Calculated properties

H6 Mg1 Mn1 Rb2 (P3̄m1) by r2SCAN → net spin moment 0.00 μ_B/atom
Al1 Mn1 Pt1 (P6₃/mmc) by r2SCAN → net spin moment 1.34 μ_B/atom
AgBa2NbO6 (I4/m) by r²SCAN+rVV10 → enthalpy of formation -2.46 eV per atom
H2 Lu2 Se1 Te1 (Pmc2₁) by HSE06 → calculated minimum direct band gap 2.41 eV